According to GFN1-xTB (tight binding), ordered Ga0.75Al0.25Sb0.25As0.75 (Cm) has a lowest Γ-point phonon frequency excluding acoustic modes (imaginary reported as negative) of 26.88 cm^-1.